DFT results

When an O atom (in C8H19HfO3; bonded to C and Hf) of the adsorbed product of the step O-Hf(OtBu)3* + H2O → O-Hf(OH)(OtBu)2* + tBuOH (earlier: Hf(OtBu)4 binds at O-H and loses OtBu as tBuOH) on hydroxylated m-HfO2(-111) slab with 2.3 singly coordinated and 2.3 bridge-bonded OH groups per nm² of surface (coverage 0.76 per nm²) is calculated with PBEsol ΔSCF on r²SCAN+rVV10 geometries (remark: its lab check passed, but had no case like this; the product may have lower forms), the O 1s BE (vs. E_vac of the adsorbate-free surface, one-point calibration to experiment) is 536.41 eV and the oxygen 1s core-electron binding energy shift (ΔCEBE) from the same level in the substrate is 1.06 eV.